{"compound": "MnCu4S5", "space_group": "I-4", "system": "(100) surface, 8.1 Å film", "method": "r²SCAN", "density of electronic states g(E) within roughly 0.2 eV on either side of the Fermi level [states/eV per atom]": 0.484, "spin polarization ratio near the Fermi energy [%]": 35.37, "largest local spin magnetic moment μ_spin [μB]": 2.548}
{"compound": "W2RuIr4Cu", "space_group": "P3m1", "system": "(11-20) surface, 6.8 Å film", "method": "r2SCAN+SOC", "density of electronic states g(E) within roughly 0.2 eV on either side of the Fermi level [states/eV per atom]": 0.974}
{"compound": "ZrMoN", "space_group": "P4/nmm", "system": "(110) surface, 9.0 Å film", "method": "GGA-PBEsol", "density of electronic states g(E) within roughly 0.2 eV on either side of the Fermi level [states/eV per atom]": 0.446}
{"compound": "Ag8Al", "space_group": "I4/mmm", "system": "(100) surface, 12.8 Å film", "method": "r²SCAN", "remark": "doubtful", "density of electronic states g(E) within roughly 0.2 eV on either side of the Fermi level [states/eV per atom]": 0.276}
{"compound": "Ta5Mo3(010) surface", "space_group": "C2/m", "system": "film thickness 8.0 Å", "method": "DFT-LDA", "density of electronic states g(E) within roughly 0.2 eV on either side of the Fermi level [states/eV per atom]": 1.034}
{"compound": "Y6GaSn2(10-10) surface", "space_group": "P-62m", "system": "film thickness 7.1 Å", "method": "GGA-PBEsol", "density of electronic states g(E) within roughly 0.2 eV on either side of the Fermi level [states/eV per atom]": 1.668}
{"compound": "Pd3In2As(100) surface", "space_group": "Cmc2_1", "system": "film thickness 5.8 Å", "method": "BEEF-vdW", "remark": "doubtful: the cells may differ in a second way, such as a distortion that only some of them made, so their differences needn't come from the stated change", "density of electronic states g(E) within roughly 0.2 eV on either side of the Fermi level [states/eV per atom]": 0.523}
{"compound": "Cs2TaF2Br4(110) surface", "space_group": "C2/m", "system": "film thickness 12.2 Å", "method": "BEEF-vdW", "density of electronic states g(E) within roughly 0.2 eV on either side of the Fermi level [states/eV per atom]": 0.560}
{"compound": "Mg2Sc2Cu", "space_group": "I4/mmm", "method": "GGA-PBEsol", "density of electronic states g(E) within roughly 0.2 eV on either side of the Fermi level [states/eV per atom]": 0.874, "isotropic shear modulus μ (Hill approximation) [GPa]": 29.16, "Hill-averaged Young's modulus [GPa]": 74.73, "elastic tensor component C11 [GPa]": 95.25, "elastic tensor component C12 [GPa]": 37.87, "elastic tensor component C13 [GPa]": 49.01}
{"compound": "CoAlGe(100) surface", "space_group": "P4/nmm", "system": "film thickness 7.8 Å", "method": "GGA-PBEsol", "density of electronic states g(E) within roughly 0.2 eV on either side of the Fermi level [states/eV per atom]": 0.658, "largest local spin magnetic moment μ_spin [μB]": 0.000}
{"compound": "Ti2TaNbC3", "space_group": "R3m", "method": "r2SCAN+SOC", "density of electronic states g(E) within roughly 0.2 eV on either side of the Fermi level [states/eV per atom]": 0.525}
{"compound": "ScHfRhCo", "space_group": "F-43m", "method": "r2SCAN+SOC", "density of electronic states g(E) within roughly 0.2 eV on either side of the Fermi level [states/eV per atom]": 0.361, "largest local spin magnetic moment μ_spin [μB]": 1.437, "magnitude of the largest atomic orbital magnetic moment [μB]": 0.052}